Simulation summary

SiH2I surface species on tetragonal MoSi2(110) with Mo and Si in the outermost layer by RPBE//rev-vdW-DF2 (remark: the same calculation in rev-vdW-DF2 missed its lab check; some starts fell apart, so it may be short-lived) → formation energy relative to SiH4(g), HI(g) and H2(g) -1.53 eV
adsorbate-free W(110), reaction SiH3* → SiH2* + H* (further dissociation; following SiH4 → SiH3* + H*; the grafted Si is bonded to three W of the surface), surface cell area 1.13 nm² by r2SCAN+rVV10 (remark: not checked against measurements) → activation energy 0.04 eV, energy barrier of the reverse step 0.47 eV
a-InGaO (In:Ga = 1:5), Ga atom (bonded to 4 O at 1.84 to 1.88 Å) (the lower in coupling of 2 such), pristine structure from quench run 1 by r²SCAN (remark: such values missed their lab check; a learned potential made the glass) → C_Q (e²qQ/h) of ⁷¹Ga 13.1 MHz, η (EFG) 0.52
SiF4 on an unpassivated rutile SnO2(110) surface, molecular adsorption, coverage 0.78 nm⁻² by ωB97M-V//r2SCAN+rVV10 (remark: not checked against measurements; depends on the slab's thickness; at best metastable, as a reacted form is lower in r2SCAN+rVV10) → adsorption energy (negative if bound) -1.00 eV
gas-phase reaction La(nPr)3 → La(nPr)2 + nPr by a collision-limit estimate on PBE0-D3(BJ) (remark: not checked against measurements) → upper-limit estimate of log10(k_∞ / s⁻¹) at T = 200 °C -8.1, upper-limit estimate of log10(k_∞ / s⁻¹) at T = 300 °C -3.0, upper-limit estimate of log10(k_∞ / s⁻¹) at T = 400 °C 0.6
amorphous HfO2 with 6.7 F/nm², reaction Hf* + 4 F* + CH3OH(g) → Hf vacancy + HfF3(OCH3)(g) + HF(g) at a top Hf atom (originally bonded to 5 F and 1 O), surface unit cell of 1.19 nm² by HSE06-D3(BJ)//r2SCAN+rVV10 (remark: r2SCAN+rVV10 missed its lab check on which materials etch; one patch of a glass that a learned potential made; the surface is metastable, as it has a lower form) → overall reaction energy per atom removed 4.30 eV
formation of [Pb(C6H4N3)(H2O)4]⁺ from [Pb(H2O)6]²⁺ and C6H4N3⁻ with release of 2 H2O in aqueous solution, ligand, in any protonation state: benzotriazole by PBE0-D3(BJ)/SMD//B3LYP-D4 with 12 explicit outer waters (remark: the same calculation in ωB97M-V/SMD missed its lab check; the method's mean absolute error on like measurements is 2.2 log units; a structure keeps a stray imaginary mode) → binding constant expressed as log10 K at 25 °C 3.6
dehydrated amorphous SiO2 with strained, exposed Si sites and 1.4 free OH/nm², Cl atom (in ClF; bonded to F, and to O of the surface) of reacted ClF3 (split into ClFO (with O from the slab, with no bond to the surface) and 2 × F (on Si)), adsorption density 0.69 nm⁻² by r2SCAN on r2SCAN+rVV10 geometries (remark: one small patch, and a learned potential made the glass; the surface is metastable, as it has a lower form; other products may be lower) → ground-state QTAIM charge of Cl 1.21 e